DFT-PBE gives monoclinic Al2Ta4O13 [C2/m] a mass per unit volume of 6.68 g/cm3. DFT-PBE gives tetragonal Fe2WO6 [P42/mnm] a mass per unit volume of 6.70 g/cm3, an E_hull (compound itself excluded from the hull) of 66 meV atom⁻¹ and a cohesive energy E_c of 5.72 eV atom⁻¹.